First-principles data

Calculations on the point defect Ge_B in cubic AsB (net spin 0 μB at charge +1 and 1 μB at charge 0) with DD-r2SCAN (remark: such barriers missed their lab check, and real ones can be far lower) yield a classical barrier for electron capture at charge state +1 (configuration-coordinate diagram) of 0.06 eV and a Marcus barrier for electron capture in charge state +1 of 0.04 eV.
With B3LYP-D4/C-PCM, we obtain for the third transition state in the aqueous cleavage of the Si-N bond of SiF3-NHSiH3 (a cluster model of silicon nitride) by F⁻ (4 further explicit waters, etchant at 1 mol/L, associative path; at this point: 2 H transfers) a Si–N distance to the leaving group of 1.885 Å and a magnitude of the imaginary frequency ν‡ of 1087 cm-1.
With transition-state theory on ωB97M-V//r2SCAN+rVV10, we obtain for the reaction OH* + tBuOH → OtBu* + H2O (surface group's replacement) on hydroxyl-covered β-Ga2O3(010) surface bearing 5.8 terminal and 5.8 bridging OH groups nm⁻² (1.37 nm² cell) (remark: not checked against measurements; the barrier may be largely the molecule's release from another site) a log10(k/s⁻¹) from the adsorbed state at 100 °C of 1.0, a log10(k/s⁻¹) from the adsorbed state at 200 °C of 3.5, a log10(k/s⁻¹) from the adsorbed state at 300 °C of 5.0 and a log10(k/s⁻¹) from the adsorbed state at 400 °C of 6.2.
Calculations on the band of the Si-O stretch of OH bonded to Si (mixed with the bend of OH bonded to Si; motion of the slab's own bonds; the lower in wavenumber of 2 such; 3 modes per cell) at the reacting site before the step Al-O-H* + HfCl4 → Al-O-HfCl3* + HCl (earlier: AlMe3 monomer binds at O-H and loses Me as CH4, then H2O replaces the grafted group's Me with OH, releasing CH4 (twice)) on Q³ α-cristobalite SiO2(101) surface (4.9 SiOH nm⁻²) (1.6 nm² cell) with DFT (PBEsol) (remark: not checked against measurements; rough, from few k-points) yield a total in-plane IR intensity per cell (both components added) of 310 km/mol.
Calculations on the band of the rock of BH2 bonded to two Ge (mixed with the twist of BH2 bonded to two Ge; one mode per cell) at the reacting site after the step B2H6(g) → BH3* + BH3(g) (at two bonded surface atoms (bare Ge and bare Ge)) on otherwise H-covered Ge(110) (1.4 nm² cell) with rev-vdW-DF2 (remark: the product may have lower forms) yield a harmonic frequency ω of 590 cm-1.
With r2SCAN+rVV10, we obtain for one N2 molecule in amorphous GeSe2 network (at one cell's bottleneck, centred 2.4 Å from the nearest atom of the undisturbed glass, closest contact N to Se 2.90 Å) (remark: a learned potential made the glass; the top is approximate, as no saddle converged) a hop distance over the barrier of 2.9 Å, a greatest start-to-end displacement of an atom of the glass matrix in the activated hop of 1.3 Å, a single-jump Ea from the less stable side (coarser settings) of 0.06 eV and a diffusion barrier of that individual hop from its more stable site, with coarser settings of 0.36 eV.
With B3LYP-D4/C-PCM, we obtain for the first transition state in the aqueous cleavage of the Si-O bond of Si(NH2)(OH)2-OSiH3 (a cluster model of silicon oxynitride) by F⁻ with NH4⁺ (3 further explicit waters, etchant at 1 mol/L, its parts already together, associative path; at this point: Si-F forms) a Si–O distance to the leaving group of 1.670 Å, a magnitude of the imaginary frequency ν‡ of 140 cm-1, an internuclear distance of the nascent Si–F bond of 2.234 Å and an angle θ between the incipient bond and the bond to the leaving group (LG) of 178 deg.
Calculations on the Ga_Hf-Ga_Hf associate in ordered Hf0.5Zr0.5O2 (space group #7) (polar orthorhombic phase, Hf and Zr in alternate (001) planes, charge -1, spin 1/2, about C1 symmetry) with r2SCAN on HSE06 geometries (remark: this charge is never the stable one) yield a spin population summed over all Ga atoms of -0.01 electrons, a spin population summed over all Hf atoms of 0.00 electrons, a spin population summed over all O atoms of 1.02 electrons and a spin population summed over all Zr atoms of -0.01 electrons.
With DFT (PBEsol), we obtain for migration of the Br interstitial in B4 OZn (path: the lowest for long-range travel, charge -1) (remark: a rival form or path lies close; not checked against measurements) a pressure derivative of the migration barrier, dE_m/dP of -5.8 Å^3, a slope of migration energy vs. tensile biaxial strain in the (001) plane of -27 meV/%, a minimum strain derivative of the migration barrier over orientations, uniaxial stress along [100] (tensile strain positive) of -23 meV/% and a (∂Em/∂ε)_max over orientations, uniaxial stress along [100], tension positive of 23 meV/%.
With r2SCAN meta-GGA, we obtain for an O atom (bonded to 2 Ga and 1 Zn; 3.36 Å from the defect) at an O vacancy (charge 0; the missing O was bonded to 2 Ga and 1 Zn; nearest metals Ga at 1.4 Å, Ga at 1.5 Å, Zn at 2.1 Å, Zn at 3.1 Å and Ga at 3.1 Å) in a-Ga-Zn-O (cation ratio Ga:Zn = 2:1) (remark: such values missed their lab check; a learned potential made the glass) a ¹⁷O C_Q of 5.86 MHz and a quadrupole asymmetry parameter η of 0.81.
With r2SCAN+rVV10, we obtain for polar orthorhombic (Pca21) HfO2 with Ba on 3.12% of the cation sites and Ta on 6.25% of the cation sites (stress-free, one quasi-random Hf29Ta2BaO64 cell) (remark: not checked against measurements) a mean optical dielectric constant of 4.79.
Calculations on the reaction O-H* + O-B(OH)2* → (O)2B(OH)* + H2O (condensation; following O-H* + BCl3 → O-BCl2* + HCl and then O-BCl2* + H2O → O-BCl(OH)* + HCl and then O-BCl(OH)* + H2O → O-B(OH)2* + HCl; the grafted B is bonded to one O of the surface) on hydroxylated α-Al2O3(0001) surface with 15.3 nm⁻² of bridging OH (1.37 nm² cell) with RPBE//r2SCAN+rVV10 (remark: not checked against measurements; includes a rearrangement after desorption) yield a ΔE_des (gaseous product) of -0.79 eV.
With rev-vdW-DF2, we obtain for Al_ad on the S-terminated surface of free-standing monolayer WSSe (Janus 2H) (remark: depends on the cell's size; such values missed their lab check) a (0/−) defect level above the top of the valence band of 2.06 eV, a (0/−) defect level below the bottom of the conduction band of -0.32 eV and a (0/-1) charge transition level relative to the vacuum level of -3.58 eV.
With DFT-LDA, we obtain for planar-constrained hexagonal h-GaN with 16.7% of the cations replaced by Zn and 16.7% by Si (clamped to the wurtzite phase's (0001) plane at -2% biaxial strain, one quasi-random Ga32Zn8Si8N48 cell) (remark: not checked against measurements) an energy relative to the wurtzite film of 637.2 meV per formula unit.
Calculations on a single Au adatom at an A step (with a square microfacet) of Ru(0001) with r2SCAN+rVV10 (remark: this method missed its lab check on metal adatoms; the slab's magnetism may be an artefact) yield an atomic adsorption energy at the ascending step edge, relative to the free atom (negative if bound) of -4.494 eV.
Calculations on the point defect Ti_i in HfO4Si (space group #141) with DD-RSH-CAM (remark: a lower state may be missing; a further charge may be stable; this method missed its lab check) yield a highest stable charge state of 4 e.
Calculations on the N_O-Si_Hf associate in HfO2 (space group #29) (charge 0, spin 1/2, on the O site with 3 Hf at a mean 2.10 Å, about C1 symmetry, nucleus: O with 1 Si at 1.97 Å and 3 Hf at 2.14 to 2.30 Å, 2.64 Å from the atom with the most spin) with HSE06 hybrid DFT (remark: this charge is never the stable one; the electron may be partly the host's own) yield a ¹⁷O A-tensor eigenvalue of smallest magnitude of -4.33 MHz, an intermediate-magnitude principal value of the ¹⁷O hyperfine tensor of -4.60 MHz, a largest-magnitude principal value of the ¹⁷O hyperfine tensor of -16.9 MHz and a core-polarisation term of the isotropic ¹⁷O HFCC of 2.99 MHz.
Calculations on gaseous CoF(NH2) (name: amidofluorocobalt) with binary-encounter-Bethe (BEB) theory on G0W0 levels//ωB97X-D3(BJ) (remark: not checked against measurements) yield a total electron ionization (EI) cross-section maximum of 7.67 Å² and an electron energy at which the ionization cross section peaks of 102 eV.
With PW6B95-D3(BJ)//ωB97X-D3(BJ), we obtain for the gas-phase ligand exchange Ta((CH3)3CN)(N(CH3)2)3 + BH3 → TaH((CH3)3CN)(N(CH3)2)2 + BH2N(CH3)2 (remark: not checked against measurements) a reaction enthalpy ΔHr (298 K) of -78.5 kJ/mol.
With r2SCAN with a full core hole, we obtain for an O atom (neighbours Zn at 1.97 Å (which has 4 O), In at 2.15 Å (4 O), In at 2.22 Å (6 O), In at 2.34 Å (6 O); 2.69 Å from the defect) at an O vacancy (charge +2; the missing O was bonded to 3 In; nearest metals In at 2.0 Å, In at 2.5 Å, In at 3.4 Å, In at 3.5 Å and In at 3.7 Å) in amorphous In-Zn oxide (In:Zn = 2:1) (1 eV broadening, energy scale calibrated to ZnO's measured peak) (remark: such values missed their lab check; a learned potential made the glass) an oxygen K-edge XAS onset (0.25 Mb cross-section threshold) of 531.02 eV, an absorption-weighted mean photon energy ⟨E⟩ at the O K edge from 528 to 548 eV of 538.01 eV, an energy position of peak 1 of 2 in the O K-edge X-ray absorption near-edge structure of 534.7 eV and an O K-edge photoabsorption peak location (no. 2 of 2) of 536.7 eV.
Calculations on the reaction Zn-O + HF → Zn-F + H-O of one molecule with one Zn-O bond in amorphous Zn2SiO4 (at one 2.01 Å bond picked for a low transition state, with the attacked Zn bonded to 4 O, and the leaving O to 1 Si and 3 Zn at angles of 106°, 112° and 113° to the bond) with r2SCAN+rVV10 (remark: a learned potential made the glass; other bonds change too; the molecule falls apart with no barrier; includes a lasting rearrangement of the glass) yield a ΔE_ZPE for the reaction (starting from the free gas and the empty glass) of 0.11 eV.
With r2SCAN+rVV10, we obtain for a freestanding (0001)-oriented film of wurtzite AlN (P63mc, 6 cation layers thick) (2×2 cell, with 1 × (Cl⁻ added on the positive face and H⁺ added on the negative face) per 33 Å² cell, faces named by its polarization as cut) (remark: not checked against measurements; the film left that phase as it relaxed, and what it became depends on the search) an average M–N_3c bond length on the negative polar face of 1.80 Å, an average net Bader charge of N with 3 cation neighbors at the P− surface of -2.36 e, an average M–N_4c bond length on the negative polar face of 1.89 Å, an average net Bader charge of N with 4 cation neighbors at the P− surface of -2.42 e, a mean metal–NH distance for NH bonded to 3 metal atoms at the negative polar face of 1.89 Å and a mean Bader charge on NH bonded to 3 cations at the negative polar face of -1.63 e.
Calculations on one Ca atom on free-standing monolayer 1T-HfSe2 with one Se vacancy in the upper face with r2SCAN+rVV10 (remark: this method missed its lab check; may not be converged) yield a penetration transition-state energy vs. free atom of 0.03 eV, an E_f of the penetration transition state (μ_Ca = bulk Ca) of 2.27 eV and an energy at the top of the pass-through path measured from the adatom state on the pristine monolayer of 3.49 eV.
Calculations on germanium-doped cubic BN (space group F-43m), 6.25% B-site substitution, 5.3×10²¹ cm⁻³ (periodic array of neutral dopants, at the undoped r2SCAN lattice, no spin-orbit coupling) with HSE06 on r2SCAN geometries (remark: not checked against measurements) yield a band velocity at EF normalised to the undoped value after correction for band folding by the dopant array of 1.04, a Bloch spectral weight of the unfolded band at the Fermi level EF of 94 %, a Ge character of the band at the Fermi surface of 14 % and a Fermi-surface band character from the original atom on the dopant site, before substitution of 4.0 %.